Relaxed structures from a DFT study of S on As's site at the As core of the 30° Shockley partial in AlAs (F-43m)

They can include metastable forms and reference structures, such as a clean host or a free molecule. Learned potentials proposed many of the starting structures, and made any amorphous part.

The defect in the dipole's cell (Al288As287S, charge -1), relaxed in r2SCAN:
576
Lattice="21.4726 -19.6914 0.9582 20.3661 19.6914 -0.876 0 0 16.0645" pbc="T T T"
As 12.515 9.414 -0.381
Al 14.851 10.226 -0.257
Al 28.776 10.273 -0.308
As 17.212 6.135 -0.21
As 24.191 6.14 -0.178
Al 19.537 6.95 -0.176
Al 26.502 6.962 -0.231
As 19.518 9.41 -0.188
As 26.474 9.422 -0.231
Al 21.84 10.231 -0.181
As 14.88 12.691 -0.23
Al 17.213 13.508 -0.153
Al 24.17 13.517 -0.168
Al 24.258 3.681 -0.123
As 21.852 12.691 -0.143
As 17.279 15.968 -0.063
As 24.214 15.977 -0.09
Al 15.099 0.403 0.038
Al 19.614 16.804 -0.039
As 12.796 -0.429 0.121
Al 26.909 -2.861 0.218
Al 12.956 -2.881 0.28
As 31.693 -3.599 0.367
Al 10.702 -6.134 0.49
Al 31.673 -6.084 0.47
As 10.661 -3.675 0.53
As 8.401 -6.971 0.606
Al 6.165 -2.879 0.741
Al 34.048 -2.82 0.826
As 6.364 -0.421 0.864
Al 4.062 0.418 0.945
As 41.273 -0.424 1.064
Al 38.977 0.411 1.13
As 34.21 -0.376 1.226
As 4.258 2.875 1.201
Al 6.615 3.666 1.266
As 6.663 6.136 1.357
Al 34.544 3.752 1.476
As 34.585 6.201 1.511
Al 9.005 6.93 1.545
As 32.236 3.023 1.633
Al 11.348 10.263 1.604
As 11.407 2.791 1.668
As 13.698 6.121 1.706
Al 29.955 7.02 1.656
As 29.938 9.466 1.676
Al 13.733 3.651 1.785
Al 27.723 3.688 1.825
As 20.708 6.134 1.838
As 27.664 6.15 1.769
Al 16.029 6.944 1.786
Al 23.025 6.952 1.83
As 16.021 9.408 1.763
As 22.998 9.41 1.823
Al 18.35 10.227 1.818
Al 25.313 10.231 1.787
As 25.31 12.687 1.827
As 30.08 -0.429 1.915
As 18.455 2.861 1.882
As 25.421 2.861 1.889
Al 20.772 3.676 1.896
As 18.37 12.688 1.855
Al 20.695 13.513 1.874
Al 23.075 16.812 1.939
As 16.298 -0.419 2.046
As 23.256 -0.421 2.029
Al 18.597 0.405 2.02
Al 25.561 0.404 1.998
As 20.751 15.973 1.96
Al 11.592 0.351 2.149
As 18.76 -16.817 2.208
Al 21.078 -15.989 2.169
As 21.145 -13.527 2.246
Al 21.14 -6.148 2.245
As 21.081 -3.691 2.172
Al 16.423 -2.873 2.192
Al 23.397 -2.875 2.176
Al 16.527 -12.688 2.307
Al 23.469 -12.708 2.252
As 16.532 -10.234 2.33
As 23.493 -10.246 2.279
Al 18.845 -9.42 2.283
Al 25.822 -9.434 2.321
As 18.824 -6.964 2.262
As 25.814 -6.972 2.291
Al 14.178 -6.155 2.338
As 14.126 -3.703 2.28
As 28.099 -3.69 2.266
Al 30.422 -2.831 2.303
Al 32.212 0.67 2.301
Al 11.889 -9.424 2.446
Al 28.142 -6.149 2.361
As 30.498 -10.28 2.461
As 11.871 -6.974 2.465
As 32.842 -6.948 2.509
Al 7.253 -6.175 2.64
Al 9.558 -2.848 2.627
Al 35.186 -6.16 2.725
As 7.271 -3.732 2.72
As 35.242 -3.699 2.814
Al 37.596 -2.887 2.91
As 2.876 -0.413 2.94
Al 7.499 0.412 2.932
Al 0.575 0.416 3.01
As 37.816 -0.431 3.114
Al 35.515 0.373 3.216
As 9.648 -0.525 3.256
As 7.773 2.859 3.289
As 35.664 2.856 3.443
Al 33.43 7.007 3.535
Al 10.156 3.582 3.601
As 10.174 6.074 3.584
As 12.513 9.413 3.636
Al 31.143 3.829 3.673
As 31.101 6.263 3.661
Al 12.503 6.933 3.688
Al 28.779 10.246 3.706
As 14.954 2.845 3.821
As 28.887 2.862 3.822
As 17.214 6.134 3.806
As 24.191 6.136 3.836
Al 19.538 6.949 3.841
Al 26.502 6.959 3.782
As 19.516 9.408 3.828
As 26.471 9.414 3.783
Al 14.847 10.23 3.759
Al 21.837 10.228 3.835
As 14.871 12.697 3.788
Al 24.161 13.512 3.847
As 21.947 2.857 3.913
Al 17.273 3.676 3.874
Al 24.254 3.678 3.89
As 21.844 12.687 3.873
Al 17.205 13.51 3.865
As 24.2 15.972 3.93
As 19.787 -0.418 4.033
As 26.689 -0.421 4.04
Al 22.087 0.401 4.022
Al 28.993 0.383 3.96
As 17.261 15.971 3.961
Al 19.594 16.806 3.978
As 12.902 -0.444 4.142
Al 15.173 0.393 4.07
As 22.227 -16.812 4.168
Al 17.6 -15.995 4.23
Al 24.56 -15.988 4.174
As 17.605 -3.695 4.198
As 24.577 -3.697 4.206
Al 19.909 -2.873 4.168
Al 26.898 -2.869 4.241
As 17.669 -13.53 4.299
As 24.631 -13.525 4.259
Al 19.984 -12.707 4.261
Al 26.968 -12.718 4.319
As 20.002 -10.245 4.288
As 26.998 -10.249 4.34
Al 15.373 -9.425 4.348
Al 22.323 -9.427 4.283
As 15.352 -6.973 4.332
As 22.308 -6.968 4.261
Al 17.66 -6.15 4.27
Al 24.633 -6.155 4.285
Al 12.982 -2.894 4.307
As 13.063 -10.241 4.429
Al 29.333 -9.427 4.445
As 29.346 -6.949 4.394
As 31.707 -3.589 4.379
Al 10.731 -6.217 4.519
Al 31.677 -6.079 4.483
As 8.408 -7.002 4.621
As 10.715 -3.786 4.557
Al 6.146 -2.877 4.746
Al 34.085 -2.851 4.828
As 6.264 -0.412 4.895
Al 32.28 0.669 4.889
Al 3.994 0.427 4.988
As 41.226 -0.419 5.081
Al 38.926 0.411 5.159
As 4.237 2.884 5.227
As 34.418 -0.442 5.26
Al 6.592 3.69 5.285
As 6.653 6.153 5.385
Al 34.566 3.757 5.474
As 34.591 6.205 5.526
Al 9.001 6.932 5.556
Al 11.346 10.265 5.618
As 11.389 2.764 5.67
As 32.278 3.001 5.653
As 13.691 6.106 5.718
Al 29.949 7.015 5.69
As 29.939 9.455 5.702
Al 13.727 3.632 5.791
Al 27.713 3.686 5.815
As 27.658 6.146 5.783
Al 16.024 6.937 5.799
Al 23.027 6.948 5.845
As 16.017 9.401 5.776
As 22.993 9.404 5.839
Al 18.346 10.221 5.833
Al 25.308 10.217 5.802
As 25.298 12.67 5.84
As 18.468 2.861 5.896
As 25.411 2.859 5.903
Al 20.781 3.678 5.913
As 20.711 6.134 5.854
As 18.364 12.681 5.869
Al 20.686 13.507 5.888
Al 23.05 16.808 5.949
As 30.274 -0.363 5.959
Al 18.651 0.408 6.04
Al 25.528 0.401 6.028
As 20.734 15.967 5.972
As 16.375 -0.427 6.064
As 23.231 -0.425 6.055
Al 11.608 0.323 6.106
As 18.744 -16.816 6.225
Al 21.064 -15.986 6.185
As 21.077 -3.693 6.192
Al 16.455 -2.882 6.208
Al 23.392 -2.878 6.195
As 21.14 -13.524 6.261
Al 16.532 -12.686 6.322
Al 23.465 -12.702 6.268
As 16.533 -10.232 6.349
As 23.493 -10.24 6.295
Al 18.846 -9.42 6.301
Al 25.823 -9.428 6.338
As 18.823 -6.964 6.283
As 25.821 -6.963 6.308
Al 21.138 -6.149 6.263
As 14.168 -3.729 6.288
As 28.123 -3.668 6.28
Al 30.452 -2.794 6.316
Al 14.198 -6.18 6.354
Al 28.152 -6.133 6.377
As 30.496 -10.278 6.477
Al 11.907 -9.483 6.464
As 11.911 -7.053 6.477
As 32.838 -6.946 6.526
Al 7.242 -6.211 6.644
Al 9.559 -3.033 6.607
As 7.238 -3.768 6.723
Al 35.181 -6.159 6.751
As 35.227 -3.696 6.856
Al 37.579 -2.878 6.937
As 2.809 -0.417 6.96
Al 0.532 0.423 7.022
Al 7.34 0.422 6.956
As 9.524 -0.623 7.189
As 37.768 -0.418 7.169
Al 35.467 0.437 7.301
As 7.772 2.847 7.299
As 35.66 2.897 7.474
Al 10.166 3.583 7.608
As 10.172 6.072 7.595
Al 33.431 6.99 7.561
As 12.512 9.412 7.649
Al 31.12 3.76 7.667
As 31.111 6.209 7.671
Al 12.504 6.932 7.698
Al 28.773 10.24 7.722
As 14.963 2.849 7.828
As 28.852 2.884 7.83
As 17.216 6.137 7.82
Al 26.5 6.949 7.801
As 19.514 9.408 7.844
As 26.468 9.404 7.8
Al 14.848 10.225 7.774
As 14.875 12.689 7.802
Al 29.025 0.434 7.912
As 21.949 2.857 7.934
Al 17.281 3.679 7.883
Al 24.258 3.677 7.91
As 24.188 6.133 7.855
Al 19.54 6.95 7.855
Al 21.835 10.224 7.851
As 21.837 12.683 7.888
Al 17.208 13.507 7.88
Al 24.153 13.503 7.858
As 24.175 15.961 7.937
As 26.723 -0.412 8.03
Al 15.213 0.401 8.043
As 17.268 15.966 7.971
Al 19.598 16.804 7.997
As 12.961 -0.463 8.065
As 19.784 -0.418 8.078
Al 22.083 0.401 8.058
As 22.212 -16.808 8.185
Al 24.544 -15.977 8.192
As 17.608 -3.697 8.229
As 24.583 -3.692 8.222
Al 19.912 -2.873 8.193
Al 17.605 -15.986 8.254
As 17.669 -13.522 8.32
As 24.623 -13.517 8.277
Al 19.985 -12.703 8.28
Al 26.961 -12.713 8.344
As 20.004 -10.242 8.306
Al 22.325 -9.425 8.301
As 22.311 -6.965 8.279
Al 17.661 -6.153 8.295
Al 24.636 -6.151 8.302
Al 13.016 -2.917 8.293
Al 26.907 -2.862 8.251
As 26.995 -10.245 8.361
Al 15.37 -9.432 8.372
As 15.353 -6.978 8.363
As 29.343 -6.951 8.411
As 31.693 -3.597 8.4
As 13.061 -10.254 8.471
Al 29.331 -9.429 8.462
Al 10.751 -6.308 8.502
Al 31.672 -6.083 8.502
As 10.782 -3.899 8.503
As 8.405 -7.011 8.63
Al 6.113 -2.898 8.745
Al 34.049 -2.819 8.859
As 6.144 -0.428 8.902
Al 3.905 0.442 9
As 41.247 -0.424 9.113
Al 38.958 0.412 9.169
As 4.23 2.888 9.239
As 34.215 -0.375 9.259
Al 6.598 3.674 9.301
As 6.653 6.14 9.403
Al 34.545 3.751 9.515
As 34.585 6.2 9.558
Al 9.002 6.925 9.572
Al 11.347 10.261 9.635
As 11.439 2.81 9.675
As 32.236 3.023 9.669
As 13.706 6.133 9.73
Al 29.955 7.012 9.692
As 29.94 9.457 9.713
As 9.584 -0.619 9.759
Al 13.76 3.67 9.799
As 27.663 6.146 9.804
Al 16.037 6.95 9.814
As 16.023 9.412 9.794
Al 25.311 10.223 9.815
As 25.305 12.678 9.849
As 30.082 -0.428 9.949
As 18.458 2.861 9.914
As 25.42 2.86 9.924
Al 20.775 3.676 9.929
Al 27.723 3.685 9.86
As 20.708 6.134 9.871
Al 23.025 6.95 9.863
As 22.995 9.407 9.855
Al 18.351 10.227 9.851
As 18.366 12.688 9.889
Al 20.69 13.51 9.907
Al 11.783 0.384 10.014
Al 25.562 0.403 10.036
As 20.739 15.97 9.993
Al 23.059 16.806 9.97
As 16.313 -0.419 10.1
As 23.257 -0.421 10.074
Al 18.61 0.407 10.069
As 18.75 -16.816 10.244
Al 21.065 -15.984 10.207
As 21.083 -3.691 10.214
Al 16.444 -2.875 10.23
Al 23.399 -2.876 10.213
As 21.139 -13.523 10.281
Al 16.527 -12.689 10.344
Al 23.463 -12.703 10.29
As 23.49 -10.243 10.314
Al 18.846 -9.421 10.321
As 18.825 -6.964 10.305
As 25.813 -6.97 10.326
Al 21.141 -6.149 10.282
As 14.152 -3.713 10.316
As 28.099 -3.689 10.3
Al 30.422 -2.83 10.336
Al 32.215 0.67 10.334
As 16.532 -10.234 10.372
Al 25.82 -9.432 10.359
Al 14.188 -6.169 10.376
Al 28.141 -6.148 10.395
Al 9.574 -3.007 10.423
As 30.496 -10.284 10.493
Al 11.9 -9.457 10.5
As 11.892 -7.016 10.527
As 32.84 -6.949 10.542
Al 7.248 -6.197 10.649
As 7.26 -3.749 10.707
Al 35.184 -6.161 10.759
As 35.24 -3.7 10.849
Al 7.506 0.392 10.787
Al 37.594 -2.888 10.948
As 2.823 -0.421 11.011
Al 0.538 0.42 11.068
As 37.813 -0.433 11.16
Al 35.513 0.371 11.255
As 7.821 2.812 11.293
As 35.663 2.854 11.482
Al 10.189 3.583 11.618
As 10.182 6.07 11.61
Al 33.429 7.015 11.584
Al 31.144 3.832 11.709
As 31.102 6.266 11.699
Al 12.51 6.934 11.716
As 12.514 9.413 11.667
Al 28.781 10.258 11.736
As 14.946 2.855 11.849
As 17.213 6.134 11.838
Al 26.503 6.965 11.815
As 26.474 9.422 11.815
Al 14.849 10.231 11.792
As 14.872 12.698 11.821
As 21.944 2.858 11.948
As 28.889 2.864 11.857
Al 17.273 3.675 11.904
Al 24.253 3.68 11.924
As 24.192 6.139 11.87
Al 19.539 6.949 11.873
As 19.519 9.409 11.86
Al 21.841 10.229 11.867
As 21.852 12.69 11.903
Al 17.207 13.51 11.9
Al 24.17 13.514 11.873
As 24.217 15.975 11.946
Al 28.996 0.385 11.994
As 17.265 15.971 11.997
Al 19.599 16.804 12.018
As 12.797 -0.437 12.13
As 19.775 -0.416 12.088
As 26.693 -0.42 12.075
Al 15.108 0.404 12.076
Al 22.079 0.402 12.066
As 22.219 -16.809 12.205
Al 24.553 -15.983 12.214
As 17.6 -3.69 12.247
As 24.579 -3.696 12.243
Al 19.907 -2.871 12.21
Al 17.598 -15.995 12.268
As 17.669 -13.53 12.336
As 24.627 -13.522 12.298
Al 19.983 -12.707 12.298
As 20.003 -10.245 12.325
Al 22.323 -9.427 12.32
As 22.31 -6.968 12.298
Al 24.634 -6.154 12.321
Al 17.658 -6.146 12.312
Al 12.974 -2.89 12.306
Al 26.9 -2.868 12.276
Al 26.966 -12.721 12.364
As 26.998 -10.251 12.378
Al 15.371 -9.418 12.39
As 15.348 -6.964 12.382
As 29.346 -6.952 12.426
As 31.706 -3.591 12.412
As 13.061 -10.23 12.496
Al 29.333 -9.431 12.478
Al 10.709 -6.159 12.517
Al 31.676 -6.081 12.516
As 10.675 -3.692 12.502
As 8.403 -6.983 12.645
Al 6.166 -2.88 12.75
Al 34.083 -2.853 12.862
As 6.381 -0.417 12.854
Al 32.28 0.669 12.924
Al 4.069 0.417 12.98
As 41.226 -0.423 13.144
Al 38.926 0.41 13.207
As 4.268 2.873 13.246
As 34.415 -0.445 13.297
Al 6.633 3.646 13.308
As 6.668 6.12 13.412
Al 34.566 3.757 13.511
As 34.593 6.205 13.565
Al 9.008 6.925 13.588
As 11.393 2.781 13.714
As 32.278 3.001 13.687
Al 29.95 7.033 13.723
As 29.936 9.479 13.737
Al 11.348 10.262 13.651
Al 13.735 3.644 13.828
Al 27.715 3.694 13.848
As 13.693 6.113 13.751
As 27.66 6.156 13.816
Al 16.027 6.939 13.832
As 16.021 9.404 13.809
Al 25.317 10.236 13.834
As 18.455 2.861 13.932
As 25.413 2.863 13.936
Al 20.774 3.676 13.946
As 20.71 6.135 13.887
Al 23.028 6.954 13.878
As 23.002 9.414 13.871
Al 18.351 10.224 13.866
As 18.374 12.685 13.901
As 25.315 12.695 13.87
Al 20.699 13.512 13.921
As 30.276 -0.363 13.993
As 20.762 15.972 14.003
Al 23.088 16.811 13.981
As 16.277 -0.413 14.103
As 23.233 -0.423 14.09
Al 11.641 0.361 14.144
Al 18.588 0.406 14.074
Al 25.53 0.405 14.061
Al 21.066 -15.988 14.223
As 21.078 -3.692 14.228
Al 16.42 -2.869 14.242
Al 23.393 -2.876 14.23
As 18.746 -16.818 14.26
As 21.141 -13.526 14.298
Al 23.465 -12.704 14.306
As 23.494 -10.242 14.33
Al 18.847 -9.419 14.336
As 18.824 -6.963 14.319
As 25.823 -6.963 14.341
Al 21.139 -6.149 14.298
As 14.118 -3.692 14.328
As 28.125 -3.669 14.312
Al 30.452 -2.795 14.349
Al 16.533 -12.684 14.358
As 16.534 -10.23 14.386
Al 25.824 -9.427 14.372
Al 14.174 -6.147 14.389
Al 28.153 -6.135 14.409
S 9.56 -0.605 14.411
As 30.498 -10.285 14.508
Al 11.885 -9.406 14.506
As 11.86 -6.948 14.524
As 32.839 -6.949 14.559
Al 9.56 -2.909 14.565
Al 7.259 -6.17 14.675
As 7.265 -3.713 14.745
Al 35.181 -6.16 14.785
As 35.229 -3.698 14.889
Al 7.528 0.378 14.922
Al 37.581 -2.88 14.972
As 2.902 -0.416 14.982
Al 0.597 0.416 15.054
As 37.765 -0.421 15.209
Al 35.465 0.435 15.337
As 7.827 2.81 15.327
As 35.663 2.893 15.506
As 10.179 6.081 15.631
Al 33.426 7.01 15.587
Al 10.188 3.598 15.669
Al 31.12 3.766 15.698
As 31.111 6.217 15.701
Al 12.51 6.935 15.738
Al 29.027 0.437 15.944
As 14.943 2.854 15.871
As 28.853 2.888 15.861
Al 17.269 3.675 15.921
As 21.947 2.859 15.965
As 19.765 -0.417 16.092
As 26.727 -0.411 16.06
Al 22.07 0.402 16.081
As 22.235 -16.813 16.212
Al 24.57 -15.992 16.22
Al 19.898 -2.872 16.221
Al 17.607 -15.988 16.288
As 24.634 -13.529 16.306
Al 19.986 -12.704 16.313
As 20.007 -10.243 16.338
Al 22.326 -9.425 16.334
As 22.314 -6.966 16.31
Al 24.637 -6.15 16.333
Al 17.651 -6.147 16.322
As 17.59 -3.69 16.253
As 24.586 -3.691 16.253
As 17.672 -13.525 16.352
Al 26.971 -12.723 16.367
As 26.999 -10.253 16.387
Al 15.366 -9.418 16.399
As 15.34 -6.964 16.387
As 29.344 -6.954 16.442
As 13.052 -10.227 16.489
Al 29.333 -9.432 16.492
